DFT results

- Ag2PbSSe in I4cm, No. 108: r2SCAN+rVV10 d_NN(Ag–S) 2.52 Å, d_NN(Pb–S) 2.69 Å, d_NN(Ag–Se) 2.71 Å
- Pd8Pt2Te in C2/m, No. 12: r2SCAN modulus of elasticity in shear 39.4 GPa, Young's modulus of elasticity 110 GPa, ν 0.40, theoretical density 13.3 g cm⁻³, B 186 GPa, universal anisotropy index A^U 2.0
- Cs3Dy2S6Y in C2/m, No. 12: r2SCAN+rVV10 shifted to the HSE06 gap static refractive index n(0) 2.17, electronic part of the relative permittivity (ε_el) 4.72, refractive index at 589 nm 2.27, optical birefringence (λ → ∞) 0.053, birefringence at a wavelength of 589 nm 0.067, V-number 16
- Cl6PaRb2 in P-3m1, No. 164: r2SCAN+rVV10 E_VBM − E_VBM(opposite spin) 3.05 eV, opposite-spin CBM relative to the overall CBM 0.40 eV
- Bi2Hf6Pd in P-62m, No. 189: r2SCAN mean Bader basin volume V_Bader of Hf 18.5 Å3, mean Bader basin volume V_Bader of Pd 24.6 Å3, mean Bader basin volume V_Bader of Bi 30.7 Å3
- AuCd4La2Rh in Amm2, No. 38: r2SCAN real dielectric function ε_1(633 nm) 6.7, absorptive part ε_2 of the complex permittivity for 633 nm light 21
- Ge2I6Mn in P-31m, No. 162: r2SCAN+U+rVV10 shifted to the HSE06 gap static refractive index n(0) 2.59, electronic part of the relative permittivity (ε_el) 6.73, refractive index at 589 nm 2.84, optical birefringence (λ → ∞) 0.126, birefringence at a wavelength of 589 nm 0.192, V-number 7.9
- Ag5CsTe3 in P42/mnm, No. 136: HSE06 calculated smallest direct gap 0.52 eV